Cu2Mg7O9 [I4/mmm]
functional: r²SCAN+U
density ρ: 4.34 g/cm3
E<sub>hull</sub> (compound itself excluded from the hull): 39 meV per atom

K<sub>2</sub>Li<sub>2</sub>NbAlAs<sub>4</sub> [C222]
functional: r²SCAN
density ρ: 3.51 g/cm3
E<sub>hull</sub> (compound itself excluded from the hull): 76 meV per atom
cohesive energy: 3.33 eV atom⁻¹

MnMoN<sub>2</sub> [Pbcm]
functional: r²SCAN
density ρ: 7.39 g/cm3
E<sub>hull</sub> (compound itself excluded from the hull): 11 meV per atom
cohesive energy: 5.24 eV atom⁻¹

Cs<sub>2</sub>TeBrClF<sub>4</sub> [C2/c]
functional: r²SCAN
density ρ: 3.84 g/cm3
E<sub>hull</sub> (compound itself excluded from the hull): 32 meV per atom
cohesive energy: 3.32 eV atom⁻¹